Relaxed structures from a DFT study of an adatom of Cl on the Se face on free-standing monolayer MoSSe (Janus 2H)

They can include metastable forms and reference structures, such as a clean host or a free molecule. Learned potentials proposed many of the starting structures, and made any amorphous part.

A slab (ClMo36S36Se36, charge +2, net moment 1 μB), relaxed in r2SCAN+rVV10:
109
Lattice="19.4219 0 0 -9.7109 16.8198 0 0 0 19" pbc="T T F"
Cl 8.095 15.885 6.902
Se 0.017 1.899 8.863
Se 3.25 1.876 8.877
Se 6.478 1.871 8.883
Se 9.707 1.871 8.883
Se 12.936 1.875 8.878
Se 16.168 1.899 8.864
Se -1.618 4.676 8.88
Se 1.626 4.685 8.877
Se 4.86 4.674 8.883
Se 8.093 4.672 8.886
Se 11.325 4.674 8.883
Se 14.559 4.685 8.878
Se -3.237 7.477 8.887
Se 0 7.477 8.887
Se 3.237 7.475 8.885
Se 6.474 7.47 8.883
Se 9.711 7.47 8.883
Se 12.947 7.475 8.885
Se -4.854 10.277 8.887
Se -1.618 10.278 8.892
Se 1.617 10.278 8.887
Se 4.847 10.265 8.878
Se 8.092 10.264 8.878
Se 11.337 10.265 8.878
Se -6.471 13.08 8.881
Se -3.235 13.08 8.887
Se -0.001 13.08 8.887
Se 3.234 13.08 8.882
Se 6.456 13.051 8.865
Se 9.729 13.051 8.864
Se -8.057 15.884 8.863
Se -4.84 15.884 8.877
Se -1.618 15.885 8.885
Se 1.604 15.884 8.878
Se 4.821 15.884 8.865
Se 8.093 15.885 9.07
Mo 0.07 0.04 10.559
Mo 6.477 0.003 10.576
Mo 9.708 0.003 10.577
Mo 16.116 0.039 10.561
Mo 1.623 2.815 10.566
Mo 4.861 2.806 10.574
Mo 8.092 2.804 10.578
Mo 11.325 2.805 10.575
Mo 14.562 2.815 10.567
Mo 17.804 2.795 10.565
Mo 0.004 5.605 10.574
Mo 3.241 5.607 10.576
Mo 6.475 5.605 10.578
Mo 9.71 5.605 10.579
Mo 12.944 5.607 10.577
Mo 16.181 5.604 10.574
Mo -1.619 8.407 10.582
Mo 1.62 8.408 10.58
Mo 4.857 8.405 10.577
Mo 8.092 8.404 10.575
Mo 11.328 8.405 10.577
Mo 14.565 8.408 10.58
Mo -3.239 11.214 10.582
Mo 0.002 11.214 10.583
Mo 3.24 11.21 10.575
Mo 6.465 11.203 10.567
Mo 9.719 11.203 10.567
Mo 12.944 11.21 10.574
Mo 8.093 13.936 10.561
Mo -4.855 14.02 10.574
Mo -1.619 14.018 10.58
Mo 1.618 14.02 10.575
Mo 4.862 14.02 10.567
Mo 11.322 14.02 10.565
Mo -6.461 16.817 10.566
Mo 3.224 16.817 10.568
S 8.094 15.885 12.027
S 0.013 1.882 12.096
S 3.239 1.87 12.087
S 6.474 1.87 12.096
S 9.711 1.87 12.096
S 12.946 1.87 12.088
S 16.173 1.882 12.096
S -1.618 4.663 12.087
S 1.623 4.673 12.094
S 4.857 4.671 12.096
S 8.092 4.672 12.097
S 11.328 4.671 12.097
S 14.562 4.673 12.094
S -3.239 7.47 12.096
S 0.002 7.47 12.096
S 3.24 7.473 12.096
S 6.475 7.473 12.096
S 9.709 7.474 12.096
S 12.945 7.473 12.097
S -4.861 10.279 12.096
S -1.619 10.278 12.098
S 1.624 10.279 12.097
S 4.856 10.274 12.095
S 8.092 10.276 12.088
S 11.329 10.274 12.094
S -6.482 13.086 12.087
S -3.241 13.086 12.096
S 0.003 13.086 12.097
S 3.244 13.086 12.089
S 6.469 13.064 12.097
S 9.716 13.065 12.096
S -8.075 15.889 12.096
S -4.852 15.888 12.094
S -1.619 15.888 12.096
S 1.615 15.888 12.095
S 4.839 15.889 12.097

A slab (ClMo36S36Se36, charge +1), relaxed in r2SCAN+rVV10:
109
Lattice="19.4219 0 0 -9.7109 16.8198 0 0 0 19" pbc="T T F"
Cl 8.099 15.884 6.898
Se 0.018 1.899 8.87
Se 3.25 1.876 8.88
Se 6.479 1.871 8.881
Se 9.707 1.871 8.881
Se 12.936 1.875 8.88
Se 16.168 1.899 8.87
Se -1.618 4.677 8.88
Se 1.627 4.686 8.877
Se 4.86 4.674 8.881
Se 8.093 4.672 8.883
Se 11.325 4.674 8.881
Se 14.559 4.685 8.878
Se -3.237 7.477 8.881
Se 0 7.478 8.881
Se 3.238 7.475 8.881
Se 6.474 7.47 8.881
Se 9.711 7.47 8.881
Se 12.948 7.475 8.881
Se -4.853 10.277 8.881
Se -1.618 10.278 8.883
Se 1.617 10.277 8.881
Se 4.847 10.265 8.878
Se 8.093 10.263 8.88
Se 11.338 10.265 8.878
Se -6.469 13.079 8.88
Se -3.235 13.08 8.881
Se -0.002 13.08 8.881
Se 3.233 13.079 8.881
Se 6.456 13.051 8.871
Se 9.73 13.051 8.871
Se -8.057 15.884 8.87
Se -4.839 15.884 8.877
Se -1.618 15.885 8.881
Se 1.603 15.884 8.878
Se 4.82 15.884 8.871
Se 8.093 15.885 9.082
Mo 0.067 0.038 10.566
Mo 6.479 0.002 10.574
Mo 9.707 0.002 10.574
Mo 16.119 0.038 10.566
Mo 1.624 2.817 10.569
Mo 4.862 2.806 10.573
Mo 8.093 2.804 10.575
Mo 11.324 2.806 10.573
Mo 14.562 2.817 10.569
Mo 17.804 2.798 10.568
Mo 0.004 5.608 10.571
Mo 3.242 5.608 10.574
Mo 6.475 5.605 10.575
Mo 9.71 5.605 10.575
Mo 12.944 5.608 10.574
Mo 16.181 5.608 10.571
Mo -4.856 8.409 10.573
Mo -1.618 8.409 10.574
Mo 1.619 8.409 10.573
Mo 4.856 8.404 10.574
Mo 8.093 8.402 10.573
Mo 11.329 8.404 10.574
Mo -3.237 11.213 10.574
Mo 0.001 11.213 10.574
Mo 3.238 11.208 10.572
Mo 6.465 11.201 10.569
Mo 9.721 11.201 10.569
Mo 12.948 11.208 10.571
Mo 8.093 13.939 10.567
Mo -4.852 14.018 10.571
Mo -1.618 14.017 10.573
Mo 1.615 14.018 10.572
Mo 4.859 14.018 10.569
Mo 11.326 14.018 10.568
Mo -6.459 16.817 10.569
Mo 3.223 16.817 10.569
S 8.093 15.885 12.043
S 0.013 1.885 12.101
S 3.243 1.871 12.091
S 6.477 1.87 12.099
S 9.709 1.87 12.099
S 12.943 1.871 12.091
S 16.173 1.885 12.101
S -1.618 4.669 12.09
S 1.623 4.678 12.096
S 4.859 4.672 12.099
S 8.093 4.671 12.1
S 11.327 4.672 12.099
S 14.562 4.678 12.096
S -3.237 7.474 12.097
S 0.001 7.474 12.097
S 3.238 7.474 12.098
S 6.475 7.472 12.099
S 9.711 7.472 12.099
S 12.948 7.475 12.098
S -4.856 10.278 12.097
S -1.618 10.278 12.097
S 1.619 10.278 12.097
S 4.853 10.271 12.097
S 8.093 10.272 12.092
S 11.333 10.271 12.096
S -6.476 13.083 12.09
S -3.237 13.082 12.097
S 0 13.082 12.097
S 3.239 13.083 12.091
S 6.467 13.062 12.102
S 9.719 13.062 12.101
S -8.072 15.888 12.101
S -4.847 15.886 12.096
S -1.618 15.886 12.098
S 1.611 15.886 12.096
S 4.836 15.888 12.101

A slab (ClMo36S36Se36, net moment 1 μB), relaxed in r2SCAN+rVV10:
109
Lattice="19.4219 0 0 -9.7109 16.8198 0 0 0 19" pbc="T T F"
Cl 17.8 0.888 6.673
Se 0.002 1.87 9.108
Se 3.232 1.87 9.113
Se 6.472 1.87 9.108
Se 9.713 1.871 9.109
Se 12.952 1.87 9.114
Se 16.183 1.87 9.109
Se -1.619 4.67 9.099
Se 1.617 4.668 9.113
Se 4.854 4.671 9.112
Se 8.092 4.672 9.11
Se 11.33 4.671 9.113
Se 14.567 4.668 9.115
Se -3.238 7.475 9.105
Se 0 7.474 9.105
Se 3.237 7.473 9.108
Se 6.474 7.475 9.11
Se 9.71 7.475 9.11
Se 12.947 7.473 9.109
Se -4.857 10.278 9.105
Se -1.619 10.279 9.102
Se 1.619 10.278 9.105
Se 4.858 10.279 9.109
Se 8.092 10.28 9.112
Se 11.326 10.279 9.109
Se -6.475 13.082 9.105
Se -3.237 13.081 9.102
Se 0 13.082 9.102
Se 3.238 13.082 9.105
Se 6.478 13.085 9.114
Se 9.707 13.085 9.114
Se -8.094 15.886 9.099
Se -4.856 15.886 9.105
Se -1.618 15.886 9.104
Se 1.619 15.886 9.105
Se 4.858 15.886 9.101
Se 8.092 15.886 9.108
Mo 6.474 0 10.796
Mo 9.71 0 10.796
Mo 16.193 0.004 10.792
Mo 19.414 0.003 10.792
Mo 1.623 2.806 10.815
Mo 4.855 2.802 10.802
Mo 8.092 2.802 10.799
Mo 11.33 2.802 10.803
Mo 14.562 2.806 10.817
Mo 17.804 2.795 10.792
Mo -3.232 5.606 10.797
Mo -0.005 5.606 10.797
Mo 3.236 5.607 10.802
Mo 6.474 5.606 10.801
Mo 9.71 5.606 10.801
Mo 12.949 5.606 10.803
Mo -4.856 8.41 10.797
Mo -1.619 8.411 10.794
Mo 1.618 8.41 10.796
Mo 4.854 8.41 10.799
Mo 8.092 8.409 10.801
Mo 11.33 8.41 10.8
Mo -6.474 11.212 10.796
Mo -3.237 11.213 10.794
Mo -0.001 11.214 10.794
Mo 3.237 11.213 10.796
Mo 6.473 11.214 10.803
Mo 9.711 11.214 10.803
Mo -8.09 14.021 10.797
Mo -4.854 14.015 10.794
Mo -1.619 14.015 10.793
Mo 1.617 14.016 10.794
Mo 4.854 14.021 10.797
Mo 8.093 14.012 10.816
Mo -6.478 16.815 10.796
Mo 3.241 16.816 10.797
S -0.005 1.866 12.325
S 3.24 1.864 12.326
S 6.475 1.866 12.321
S 9.709 1.866 12.322
S 12.945 1.864 12.327
S 16.191 1.866 12.326
S -1.618 4.67 12.317
S 1.616 4.677 12.326
S 4.856 4.672 12.324
S 8.092 4.671 12.323
S 11.328 4.672 12.325
S 14.569 4.677 12.327
S -3.235 7.477 12.317
S -0.002 7.476 12.317
S 3.235 7.478 12.321
S 6.473 7.475 12.323
S 9.711 7.475 12.323
S 12.949 7.478 12.322
S -4.854 10.28 12.318
S -1.619 10.28 12.317
S 1.617 10.279 12.317
S 4.852 10.278 12.322
S 8.092 10.278 12.325
S 11.332 10.279 12.322
S -6.472 13.083 12.317
S -3.236 13.081 12.317
S -0.002 13.081 12.317
S 3.235 13.083 12.317
S 6.469 13.081 12.327
S 9.717 13.081 12.327
S -8.094 15.886 12.316
S -4.856 15.883 12.316
S -1.619 15.883 12.317
S 1.618 15.883 12.317
S 4.858 15.886 12.316
S 8.093 15.892 12.327

A slab (ClMo36S36Se36, charge +1), relaxed in HSE06:
109
Lattice="19.289 0 0 -9.6445 16.7047 0 0 0 19" pbc="T T F"
Cl 8.035 15.775 6.912
Se 0.02 1.892 8.871
Se 3.229 1.864 8.883
Se 6.435 1.859 8.884
Se 9.64 1.859 8.884
Se 12.845 1.864 8.883
Se 16.055 1.892 8.871
Se -1.607 4.647 8.883
Se 4.827 4.643 8.885
Se 8.038 4.64 8.886
Se 11.248 4.643 8.884
Se 1.616 4.655 8.88
Se 14.459 4.656 8.88
Se -3.214 7.427 8.884
Se 0 7.427 8.884
Se 3.215 7.424 8.885
Se 6.43 7.419 8.885
Se 9.645 7.419 8.885
Se 12.86 7.424 8.884
Se -4.819 10.207 8.884
Se -1.607 10.208 8.886
Se 1.605 10.207 8.884
Se 4.813 10.194 8.88
Se 8.038 10.192 8.883
Se 11.262 10.194 8.881
Se -6.424 12.989 8.884
Se -3.212 12.991 8.884
Se -0.002 12.991 8.884
Se 3.21 12.989 8.883
Se 6.409 12.958 8.871
Se 9.666 12.958 8.871
Se -7.996 15.776 8.871
Se -4.805 15.776 8.88
Se -1.607 15.777 8.884
Se 1.59 15.776 8.88
Se 4.782 15.775 8.871
Se 8.038 15.777 9.069
Mo 0.07 0.04 10.556
Mo 6.434 0.002 10.569
Mo 9.64 0.002 10.569
Mo 16.005 0.04 10.555
Mo 1.613 2.799 10.563
Mo 4.829 2.788 10.568
Mo 8.037 2.785 10.57
Mo 11.246 2.788 10.568
Mo 14.461 2.799 10.563
Mo 17.682 2.779 10.562
Mo 0.004 5.57 10.566
Mo 3.22 5.571 10.569
Mo 6.431 5.568 10.57
Mo 9.644 5.568 10.57
Mo 12.855 5.571 10.569
Mo 16.071 5.57 10.566
Mo 4.823 8.347 10.569
Mo 8.038 8.345 10.568
Mo 11.252 8.347 10.569
Mo -4.822 8.352 10.568
Mo -1.607 8.352 10.569
Mo 1.608 8.352 10.568
Mo -3.215 11.137 10.569
Mo 0.001 11.137 10.569
Mo 3.215 11.132 10.566
Mo 6.42 11.124 10.563
Mo 9.655 11.124 10.563
Mo 12.86 11.132 10.566
Mo 8.037 13.84 10.555
Mo -4.818 13.923 10.566
Mo -1.607 13.921 10.568
Mo 1.604 13.923 10.566
Mo 4.827 13.923 10.561
Mo 11.248 13.923 10.562
Mo -6.413 16.702 10.563
Mo 3.199 16.702 10.563
S 8.038 15.777 12.014
S 0.014 1.872 12.086
S 3.221 1.859 12.079
S 6.432 1.858 12.087
S 9.643 1.858 12.087
S 12.854 1.859 12.078
S 16.061 1.871 12.085
S -1.607 4.637 12.077
S 1.612 4.647 12.084
S 4.825 4.641 12.087
S 8.038 4.64 12.088
S 11.25 4.641 12.087
S 14.463 4.647 12.084
S -3.215 7.424 12.084
S 0.001 7.424 12.085
S 3.215 7.424 12.086
S 6.431 7.421 12.087
S 9.645 7.421 12.087
S 12.86 7.424 12.086
S -4.822 10.208 12.085
S -1.607 10.208 12.084
S 1.608 10.208 12.085
S 4.819 10.201 12.084
S 8.037 10.202 12.079
S 11.256 10.201 12.084
S -6.432 12.994 12.077
S -3.214 12.993 12.085
S 0.001 12.993 12.085
S 3.218 12.994 12.077
S 6.423 12.973 12.086
S 9.651 12.973 12.086
S -8.016 15.781 12.086
S -4.813 15.777 12.084
S -1.607 15.777 12.086
S 1.599 15.777 12.084
S 4.802 15.781 12.085

A slab (ClMo36S36Se36, net moment 1 μB), relaxed in HSE06:
109
Lattice="19.289 0 0 -9.6445 16.7047 0 0 0 19" pbc="T T F"
Cl 7.898 15.745 6.651
Se 0.007 1.884 9.144
Se 3.219 1.875 9.15
Se 12.859 1.874 9.15
Se 16.071 1.882 9.143
Se -1.606 4.658 9.148
Se 1.611 4.661 9.149
Se 14.467 4.66 9.148
Se -3.213 7.442 9.149
Se 0.002 7.442 9.149
Se 12.861 7.441 9.15
Se -4.82 10.225 9.149
Se -1.606 10.226 9.149
Se 1.609 10.225 9.149
Se 4.822 10.223 9.149
Se 8.038 10.224 9.149
Se 11.255 10.223 9.148
Se -6.427 13.009 9.148
Se -3.213 13.01 9.149
Se 0.001 13.009 9.149
Se 3.215 13.009 9.148
Se 6.425 13.001 9.143
Se 9.652 13.001 9.143
Se -8.024 15.793 9.144
Se -4.817 15.794 9.149
Se 1.606 15.794 9.149
Se 4.813 15.793 9.143
Se 6.432 1.874 9.151
Se 9.646 1.874 9.151
Se 4.825 4.658 9.151
Se 8.039 4.657 9.151
Se 11.253 4.657 9.15
Se 3.217 7.442 9.15
Se 6.431 7.441 9.151
Se 9.646 7.441 9.15
Se -1.606 15.794 9.15
Se 8.037 15.793 9.198
Mo 0.017 0.026 10.829
Mo 3.22 0.016 10.831
Mo 6.432 0.017 10.833
Mo 9.646 0.017 10.833
Mo 12.858 0.015 10.832
Mo 16.061 0.025 10.828
Mo -1.606 2.8 10.829
Mo 1.609 2.805 10.832
Mo 4.825 2.802 10.833
Mo 8.039 2.801 10.834
Mo 11.253 2.802 10.833
Mo 14.469 2.804 10.831
Mo -3.214 5.586 10.831
Mo 0.002 5.586 10.831
Mo 3.217 5.586 10.833
Mo 6.431 5.586 10.834
Mo 9.646 5.586 10.833
Mo 12.86 5.586 10.832
Mo -4.82 8.37 10.831
Mo -1.606 8.369 10.832
Mo 1.609 8.37 10.832
Mo 4.824 8.369 10.833
Mo 8.039 8.369 10.833
Mo 11.254 8.369 10.832
Mo -6.428 11.153 10.831
Mo -3.213 11.154 10.831
Mo 0.002 11.154 10.832
Mo 3.216 11.153 10.831
Mo 6.428 11.152 10.831
Mo 9.649 11.152 10.831
Mo -8.037 13.939 10.829
Mo -4.82 13.938 10.831
Mo -1.606 13.938 10.832
Mo 1.608 13.938 10.831
Mo 4.825 13.938 10.83
Mo 8.038 13.921 10.827
S 0.003 1.876 12.348
S 3.217 1.873 12.347
S 6.432 1.873 12.349
S 9.646 1.873 12.349
S 12.861 1.873 12.347
S 16.074 1.875 12.347
S -1.606 4.656 12.345
S 1.609 4.659 12.348
S 4.824 4.658 12.349
S 8.039 4.658 12.349
S 11.254 4.658 12.349
S 14.468 4.659 12.347
S -3.213 7.442 12.347
S 0.001 7.442 12.348
S 3.216 7.442 12.348
S 6.431 7.442 12.349
S 9.646 7.442 12.349
S 12.861 7.442 12.348
S -4.821 10.226 12.347
S -1.606 10.226 12.347
S 1.609 10.226 12.348
S 4.822 10.225 12.348
S 8.039 10.226 12.346
S 11.255 10.225 12.347
S -6.429 13.01 12.345
S -3.213 13.01 12.347
S 0.001 13.009 12.348
S 3.217 13.01 12.346
S 6.43 13.007 12.348
S 9.647 13.007 12.347
S -8.032 15.794 12.348
S -4.819 15.793 12.348
S -1.606 15.793 12.348
S 1.608 15.793 12.348
S 4.821 15.794 12.348
S 8.039 15.794 12.336

A slab (ClMo36S36Se36, charge -1), relaxed in r2SCAN+rVV10:
109
Lattice="19.4219 0 0 -9.7109 16.8198 0 0 0 19" pbc="T T F"
Cl 17.807 0.923 6.647
Se 0.004 1.871 9.108
Se 3.23 1.871 9.137
Se 6.473 1.87 9.138
Se 9.715 1.87 9.138
Se 12.957 1.871 9.138
Se 16.182 1.872 9.108
Se -1.618 4.668 9.121
Se 1.617 4.664 9.138
Se 4.854 4.67 9.142
Se 8.093 4.672 9.142
Se 11.333 4.671 9.142
Se 14.569 4.664 9.138
Se -3.237 7.473 9.132
Se 0 7.473 9.132
Se 3.237 7.473 9.138
Se 6.474 7.475 9.142
Se 9.711 7.475 9.142
Se 12.948 7.473 9.138
Se -4.856 10.278 9.133
Se -1.618 10.279 9.13
Se 1.62 10.278 9.134
Se 4.858 10.28 9.138
Se 8.092 10.281 9.142
Se 11.327 10.28 9.138
Se -6.475 13.083 9.131
Se -3.236 13.082 9.13
Se 0.001 13.082 9.13
Se 3.24 13.083 9.132
Se 6.481 13.088 9.138
Se 9.705 13.087 9.138
Se -8.095 15.887 9.121
Se -4.856 15.886 9.131
Se -1.617 15.887 9.133
Se 1.622 15.887 9.132
Se 4.86 15.887 9.122
Se 8.093 15.882 9.107
Mo 3.235 -0.001 10.82
Mo 12.952 -0.001 10.821
Mo 16.194 0.004 10.805
Mo 19.415 0.004 10.805
Mo 1.615 2.801 10.837
Mo 4.855 2.8 10.83
Mo 8.093 2.801 10.829
Mo 11.333 2.8 10.83
Mo 14.571 2.801 10.838
Mo 17.805 2.795 10.805
Mo -3.234 5.605 10.821
Mo -0.002 5.606 10.821
Mo 3.234 5.606 10.83
Mo 6.473 5.606 10.832
Mo 9.712 5.606 10.832
Mo 12.952 5.607 10.831
Mo -4.854 8.41 10.824
Mo -1.618 8.411 10.821
Mo 1.617 8.41 10.824
Mo 4.854 8.411 10.829
Mo 8.093 8.411 10.832
Mo 11.332 8.411 10.829
Mo -6.472 11.214 10.824
Mo -3.236 11.213 10.821
Mo 0 11.214 10.821
Mo 3.236 11.215 10.825
Mo 6.473 11.216 10.831
Mo 9.712 11.216 10.83
Mo -8.091 14.019 10.82
Mo -4.854 14.015 10.82
Mo -1.618 14.015 10.821
Mo 1.619 14.016 10.821
Mo 4.856 14.019 10.821
Mo 8.093 14.022 10.838
Mo -3.237 16.818 10.824
Mo 0.002 16.818 10.825
S -0.009 1.863 12.341
S 16.197 1.863 12.341
S -1.618 4.663 12.337
S -3.233 7.474 12.344
S -0.003 7.474 12.344
S -4.853 10.28 12.345
S -1.618 10.279 12.343
S 1.616 10.28 12.346
S -6.472 13.085 12.344
S -3.236 13.082 12.343
S 0 13.082 12.344
S 3.237 13.086 12.345
S -8.1 15.89 12.336
S -4.858 15.883 12.343
S -1.618 15.882 12.346
S 1.622 15.883 12.344
S 4.865 15.89 12.337
S 8.093 15.898 12.342
S 3.236 1.861 12.351
S 6.474 1.864 12.35
S 9.712 1.864 12.35
S 12.951 1.861 12.352
S 1.611 4.675 12.351
S 4.853 4.67 12.352
S 8.093 4.67 12.353
S 11.333 4.67 12.353
S 14.574 4.675 12.352
S 3.233 7.477 12.35
S 6.472 7.476 12.353
S 9.713 7.476 12.353
S 12.952 7.477 12.351
S 4.852 10.281 12.351
S 8.093 10.282 12.353
S 11.333 10.281 12.35
S 6.469 13.087 12.352
S 9.718 13.087 12.351

A slab (ClMo36S36Se36, charge -1), relaxed in r2SCAN+rVV10:
109
Lattice="19.4219 0 0 -9.7109 16.8198 0 0 0 19" pbc="T T F"
Cl 9.69 16.789 6.591
Se 0 1.857 9.172
Se 3.229 1.864 9.19
Se 6.469 1.867 9.192
Se 9.712 1.867 9.191
Se 12.955 1.867 9.193
Se 16.194 1.863 9.191
Se -1.614 4.665 9.191
Se 1.614 4.666 9.19
Se 4.852 4.668 9.192
Se 8.092 4.671 9.191
Se 11.332 4.671 9.191
Se 14.571 4.667 9.192
Se -3.235 7.473 9.191
Se 0 7.474 9.191
Se 3.236 7.473 9.191
Se 6.473 7.476 9.191
Se 9.711 7.477 9.191
Se 12.949 7.476 9.19
Se -4.856 10.281 9.19
Se -1.618 10.279 9.19
Se 1.619 10.279 9.191
Se 4.856 10.281 9.191
Se 8.093 10.285 9.191
Se 11.328 10.285 9.191
Se -6.477 13.089 9.189
Se -3.237 13.083 9.19
Se 0.001 13.082 9.191
Se 3.239 13.083 9.192
Se 6.477 13.09 9.191
Se 9.711 13.092 9.189
Se -8.101 15.891 9.172
Se -4.863 15.885 9.19
Se -1.62 15.885 9.191
Se 1.622 15.885 9.192
Se 4.864 15.884 9.192
Se 8.102 15.891 9.171
Mo 0 -0.001 10.872
Mo -1.61 2.8 10.884
Mo 1.611 2.8 10.884
Mo 4.853 2.801 10.883
Mo 8.092 2.801 10.881
Mo 11.332 2.801 10.881
Mo 14.571 2.801 10.885
Mo -3.234 5.605 10.881
Mo 0.001 5.607 10.882
Mo 3.235 5.605 10.881
Mo 6.472 5.606 10.88
Mo 9.712 5.606 10.88
Mo 12.951 5.606 10.881
Mo -4.854 8.411 10.88
Mo -1.617 8.411 10.88
Mo 1.618 8.41 10.881
Mo 4.854 8.41 10.88
Mo 8.092 8.412 10.88
Mo 11.331 8.412 10.88
Mo -6.473 11.216 10.88
Mo -3.235 11.214 10.88
Mo 0 11.213 10.88
Mo 3.236 11.214 10.881
Mo 6.474 11.216 10.882
Mo 9.711 11.217 10.883
Mo -8.091 14.025 10.883
Mo -4.854 14.016 10.881
Mo -1.618 14.015 10.88
Mo 1.619 14.015 10.882
Mo 4.855 14.016 10.883
Mo 8.091 14.026 10.885
Mo -6.48 16.814 10.884
Mo -3.239 16.818 10.881
Mo 0.001 16.818 10.881
Mo 3.24 16.818 10.883
Mo 6.482 16.814 10.886
S 0.001 1.863 12.407
S 3.232 1.866 12.404
S 6.473 1.866 12.403
S 9.712 1.867 12.403
S 12.951 1.867 12.405
S 16.192 1.866 12.405
S -1.615 4.671 12.405
S 1.617 4.671 12.404
S 4.853 4.671 12.403
S 8.092 4.671 12.402
S 11.331 4.672 12.402
S 14.57 4.672 12.404
S -3.235 7.476 12.403
S 0 7.476 12.404
S 3.236 7.475 12.403
S 6.473 7.476 12.402
S 9.711 7.477 12.402
S 12.95 7.477 12.402
S -4.855 10.28 12.402
S -1.618 10.279 12.403
S 1.618 10.279 12.403
S 4.855 10.279 12.403
S 8.092 10.281 12.403
S 11.33 10.282 12.403
S -6.473 13.085 12.403
S -3.236 13.081 12.403
S 0 13.081 12.403
S 3.237 13.081 12.405
S 6.475 13.084 12.405
S 9.712 13.088 12.403
S -8.097 15.888 12.407
S -4.857 15.883 12.404
S -1.619 15.884 12.403
S 1.62 15.884 12.404
S 4.859 15.883 12.406
S 8.098 15.888 12.409

A slab (ClMo36S36Se36, charge -1), relaxed in HSE06:
109
Lattice="19.289 0 0 -9.6445 16.7047 0 0 0 19" pbc="T T F"
Cl 17.682 0.928 6.64
Se 0.003 1.858 9.127
Se 16.071 1.858 9.127
Se -1.607 4.638 9.144
Se -8.039 15.778 9.144
Se 4.824 15.778 9.144
Se 8.037 15.773 9.127
Se 3.207 1.859 9.16
Se 6.427 1.858 9.161
Se 9.647 1.858 9.161
Se 12.868 1.859 9.16
Se 1.606 4.632 9.16
Se 4.82 4.639 9.165
Se 8.037 4.641 9.164
Se 11.255 4.639 9.164
Se 14.469 4.632 9.16
Se -3.215 7.422 9.154
Se 0.001 7.422 9.154
Se 3.215 7.421 9.161
Se 6.43 7.424 9.164
Se 9.645 7.424 9.164
Se 12.86 7.422 9.161
Se -4.823 10.208 9.156
Se -1.607 10.208 9.153
Se 1.609 10.208 9.156
Se 4.825 10.21 9.161
Se 8.038 10.212 9.164
Se 11.25 10.21 9.161
Se -6.431 12.994 9.155
Se -3.215 12.993 9.153
Se 0 12.993 9.153
Se 3.217 12.994 9.154
Se 6.437 12.999 9.16
Se 9.638 12.999 9.16
Se -4.824 15.778 9.155
Se -1.607 15.778 9.156
Se 1.609 15.778 9.155
Mo 3.213 -0.001 10.836
Mo 6.429 -0.002 10.839
Mo 9.645 -0.002 10.839
Mo 12.862 -0.001 10.835
Mo 16.082 0.004 10.817
Mo 19.282 0.004 10.817
Mo 4.82 2.782 10.845
Mo 8.037 2.782 10.844
Mo 11.254 2.782 10.845
Mo 17.682 2.775 10.817
Mo -3.212 5.567 10.835
Mo -0.002 5.567 10.835
Mo 3.212 5.568 10.845
Mo 6.429 5.568 10.846
Mo 9.646 5.568 10.846
Mo 12.863 5.568 10.844
Mo -4.82 8.353 10.839
Mo -1.607 8.353 10.835
Mo 1.606 8.353 10.839
Mo 4.821 8.354 10.843
Mo 8.037 8.354 10.846
Mo 11.254 8.354 10.843
Mo -6.428 11.138 10.839
Mo -3.214 11.137 10.836
Mo 0 11.137 10.836
Mo 3.214 11.138 10.839
Mo 6.429 11.14 10.845
Mo 9.646 11.14 10.845
Mo -8.037 13.923 10.836
Mo -4.821 13.92 10.836
Mo -1.607 13.92 10.836
Mo 1.607 13.92 10.835
Mo 4.822 13.923 10.835
Mo 1.602 2.781 10.851
Mo 14.472 2.781 10.851
Mo 8.037 13.927 10.851
S -0.012 1.849 12.347
S 16.086 1.849 12.347
S -1.607 4.63 12.343
S -8.046 15.782 12.343
S 4.832 15.782 12.343
S 8.037 15.791 12.347
S 3.212 1.848 12.358
S 12.862 1.848 12.358
S 6.429 1.852 12.358
S 9.646 1.852 12.357
S 1.6 4.642 12.358
S 4.819 4.639 12.36
S 8.037 4.638 12.36
S 11.255 4.639 12.36
S 14.475 4.642 12.358
S -3.211 7.423 12.351
S -0.003 7.423 12.351
S 3.211 7.426 12.357
S 6.428 7.426 12.36
S 9.647 7.426 12.36
S 12.864 7.426 12.357
S -4.819 10.21 12.353
S -1.607 10.209 12.351
S 1.605 10.21 12.353
S 4.819 10.211 12.357
S 8.037 10.212 12.36
S 11.256 10.211 12.357
S -6.429 12.996 12.352
S -3.214 12.992 12.351
S 0 12.993 12.351
S 3.215 12.996 12.352
S 6.425 12.999 12.358
S 9.65 12.999 12.358
S -4.825 15.775 12.352
S -1.607 15.774 12.353
S 1.611 15.775 12.352
